{"compound": "monoclinic FeAlO(PO4)", "space_group": "P21/c, monoclinic", "method": "r2SCAN+U and HSE06", "strongest infrared line [cm-1]": 1099, "strongest infrared line's intensity [km/mol]": 902, "total infrared intensity [km/mol]": 5550, "highest polar longitudinal frequency [cm-1]": 1221}
{"compound": "monoclinic Ga2AlAsTe3", "space_group": "Cm, monoclinic", "method": "r2SCAN+rVV10 and r2SCAN", "strongest infrared line [cm-1]": 317, "strongest infrared line's intensity [km/mol]": 285, "total infrared intensity [km/mol]": 1513, "highest polar longitudinal frequency [cm-1]": 377}
{"compound": "tetragonal Ag2(NH3)4SO4", "space_group": "P-421c, tetragonal", "method": "r2SCAN+rVV10 and r2SCAN", "strongest infrared line [cm-1]": 3407, "strongest infrared line's intensity [km/mol]": 3157, "total infrared intensity [km/mol]": 13614, "highest polar longitudinal frequency [cm-1]": 3444}
{"compound": "tetragonal CaV4O9", "space_group": "P4/n, tetragonal", "method": "PBEsol+U", "strongest infrared line [cm-1]": 545, "strongest infrared line's intensity [km/mol]": 5109, "total infrared intensity [km/mol]": 9618, "highest polar longitudinal frequency [cm-1]": 1059}
{"compound": "triclinic Na2PbP2O7", "space_group": "P-1, triclinic", "method": "DFT (r2SCAN)", "strongest infrared line [cm-1]": 1060, "strongest infrared line's intensity [km/mol]": 1734, "total infrared intensity [km/mol]": 7480, "highest polar longitudinal frequency [cm-1]": 1204}
{"compound": "monoclinic MgSnAsP", "space_group": "Cc, monoclinic", "method": "r2SCAN+rVV10 and r2SCAN", "strongest infrared line [cm-1]": 324, "strongest infrared line's intensity [km/mol]": 304, "total infrared intensity [km/mol]": 1314, "highest polar longitudinal frequency [cm-1]": 375}
{"compound": "γ-Ag3SI", "method": "DFT (r2SCAN)", "strongest infrared line [cm-1]": 249, "strongest infrared line's intensity [km/mol]": 218, "total infrared intensity [km/mol]": 516, "highest polar longitudinal frequency [cm-1]": 262}
{"compound": "orthorhombic Y2BiIrO8", "space_group": "Cmmm, orthorhombic", "method": "r2SCAN and HSE06", "strongest infrared line [cm-1]": 511, "strongest infrared line's intensity [km/mol]": 3854, "total infrared intensity [km/mol]": 12261, "highest polar longitudinal frequency [cm-1]": 770}
{"compound": "epsilon-Bi2O3", "space_group": "Pccn, orthorhombic", "method": "DFT (r2SCAN)", "strongest infrared line [cm-1]": 326, "strongest infrared line's intensity [km/mol]": 1367, "total infrared intensity [km/mol]": 4731, "highest polar longitudinal frequency [cm-1]": 606}
{"compound": "monoclinic CaCuScSe3", "space_group": "P21/m, monoclinic", "method": "DFT (r2SCAN)", "strongest infrared line [cm-1]": 187, "strongest infrared line's intensity [km/mol]": 849, "total infrared intensity [km/mol]": 2290, "highest polar longitudinal frequency [cm-1]": 289}
{"compound": "trigonal Cs3Sb2Cl9", "space_group": "P-3m1, trigonal", "method": "r2SCAN+rVV10 and r2SCAN", "strongest infrared line [cm-1]": 167, "strongest infrared line's intensity [km/mol]": 1761, "total infrared intensity [km/mol]": 3534, "highest polar longitudinal frequency [cm-1]": 292}
{"compound": "triclinic KLi3GeO4", "space_group": "P-1, triclinic", "method": "DFT (r2SCAN)", "strongest infrared line [cm-1]": 705, "strongest infrared line's intensity [km/mol]": 362, "total infrared intensity [km/mol]": 4055, "highest polar longitudinal frequency [cm-1]": 809}